ordered Ta1.5Nb0.5O5 (space group No. 6), neutral vacant oxygen site (site 8 of 10), 28-atom simulation cell, with respect to the elemental phases / DFT (r2SCAN) / defect formation energy 6.28 eV
TiO2 (space group No. 227), neutral vacant titanium site, 24-atom simulation cell, O-rich chemical potentials / r2SCAN+rVV10 / defect formation energy 9.02 eV
Al9NbTi2 (space group No. 12), neutral niobium-on-titanium antisite, 36-atom simulation cell, with respect to the elemental phases / PET-OMat-S (machine-learned potential) / defect formation energy -0.09 eV
Ti3Sb (space group No. 223), neutral vacant antimony site, 32-atom simulation cell, Ti-rich chemical potentials / DFT (PBEsol) / defect formation energy 3.05 eV
TaSnSe4 (space group P-3m1), neutral Se vacancy (next to 3 Ta), 24-atom cell, from the pure elements / r2SCAN+D3(BJ) / defect formation energy 2.36 eV
marcasite-type NiSb2, neutral antimony interstitial, 24-atom simulation cell, Ni-rich chemical potentials / PET-OMat-S (machine-learned potential) / defect formation energy 2.56 eV
Pb2MgSSe2 (space group No. 164), neutral vacant sulfur site, 24-atom simulation cell, with respect to the elemental phases / DFT (PBE) / defect formation energy 2.04 eV
Ba2YNbO6 (space group Fm-3m), neutral Ba vacancy, 30-atom cell, from the pure elements / DFT (PBE) / defect formation energy 8.11 eV
Au5Pd5La2 (space group No. 164), neutral vacant lanthanum site, 36-atom simulation cell, with respect to the elemental phases / DFT (r2SCAN) (remark: doubtful: it includes the strain energy of another functional's geometry) / defect formation energy 4.67 eV
ZrSiO (space group No. 129), neutral vacant zirconium site, 24-atom simulation cell, with respect to the elemental phases / DFT (PBE) (remark: doubtful: it includes the strain energy of another functional's geometry) / defect formation energy 2.68 eV
SnGeO2 (space group P4/nmm), neutral Ge vacancy, 32-atom cell, from the pure elements / r2SCAN+rVV10 / defect formation energy 0.86 eV
SnSiO4 (space group Cmmm), neutral Si vacancy, 24-atom cell, from the pure elements / DFT (r2SCAN) / defect formation energy 14.21 eV
LaB6 (space group No. 221), neutral vacant boron site, 28-atom simulation cell, B-rich chemical potentials / DFT (PBEsol) / defect formation energy 3.51 eV
IrTiO4 (space group No. 119), neutral titanium-on-iridium antisite, 30-atom simulation cell, with respect to the elemental phases / PET-OMat-S (machine-learned potential) / defect formation energy -7.71 eV
Ni3CoSi8 (space group No. 221), neutral cobalt interstitial, 24-atom simulation cell, with respect to the elemental phases / vdW-DF2 (remark: doubtful: it includes the strain energy of another functional's geometry) / defect formation energy 1.07 eV
Si3C (space group No. 44), neutral interstitial hydrogen, 40-atom simulation cell, Si-rich chemical potentials / DFT (PBEsol) / defect formation energy 0.53 eV